{"formula": "BaGa2HfCl8", "sg": "P2/m", "xc": "r2SCAN+rVV10", "mean Bader basin volume (Ba) [Å³]": 27.8, "mean Bader basin volume (Ga) [Å³]": 24.3, "mean Bader basin volume (Hf) [Å³]": 11.5, "mean Bader basin volume (Cl) [Å³]": 31.5}
{"formula": "Cs2Er2NpS6", "sg": "C2/m", "xc": "r2SCAN+rVV10", "mean Bader basin volume (Cs) [Å³]": 37.1, "mean Bader basin volume (Er) [Å³]": 14.9, "mean Bader basin volume (Np) [Å³]": 19.0, "mean Bader basin volume (S) [Å³]": 32.6}
{"formula": "NiMgLa2Ca", "sg": "#123", "xc": "r2SCAN", "mean Bader basin volume (Ca) [Å³]": 23.7, "mean Bader basin volume (La) [Å³]": 35.8, "mean Bader basin volume (Mg) [Å³]": 20.7, "mean Bader basin volume (Ni) [Å³]": 39.6}
{"formula": "UTl2I4Br2", "sg": "#12", "xc": "r2SCAN+U", "mean Bader basin volume (Tl) [Å³]": 36.9, "mean Bader basin volume (U) [Å³]": 21.2, "mean Bader basin volume (I) [Å³]": 49.9, "mean Bader basin volume (Br) [Å³]": 42.1}
{"formula": "Pb2In3RhLa3", "sg": "#189", "xc": "r2SCAN", "mean Bader basin volume (La) [Å³]": 24.8, "mean Bader basin volume (Rh) [Å³]": 24.4, "mean Bader basin volume (In) [Å³]": 25.9, "mean Bader basin volume (Pb) [Å³]": 36.2}
{"formula": "InAu8Si2", "sg": "#12", "xc": "r2SCAN", "mean Bader basin volume (Au) [Å³]": 20.6, "mean Bader basin volume (In) [Å³]": 17.1, "mean Bader basin volume (Si) [Å³]": 10.4}
{"formula": "VNaSe2", "sg": "#166", "xc": "r2SCAN", "mean Bader basin volume (Na) [Å³]": 9.3, "mean Bader basin volume (V) [Å³]": 10.9, "mean Bader basin volume (Se) [Å³]": 31.8}
{"formula": "RbBeCmF6", "sg": "#11", "xc": "r2SCAN", "mean Bader basin volume (Rb) [Å³]": 25.0, "mean Bader basin volume (Be) [Å³]": 1.3, "mean Bader basin volume (Cm) [Å³]": 16.3, "mean Bader basin volume (F) [Å³]": 14.9}